DFT results

- Zn5Cd3S6Se2 (P3m1, #156): PBEsol electron effective mass 0.13 m_0
- GaVO4 (I-4): r2SCAN electron effective mass 2.02 m_0
- PbRbSbBr6 (P312, #149): revTPSS electron effective mass 0.70 m_0
- AlGaInBSb4 (I-4, #82): rev-vdW-DF2 (remark: doubtful: the gap is so narrow that the bands may be inverted) electron effective mass 0.02 m_0
- Zn5MgS4Se2 (P3m1, #156): LDA electron effective mass 0.15 m_0
- BiNbO4 (C2/c): TASK electron effective mass 1.26 m_0
- TaCsOBr4 (C2, #5): PBEsol (remark: doubtful) electron effective mass 1.94 m_0
- Al6AsN5 (P31m, #157): r2SCAN electron effective mass 0.28 m_0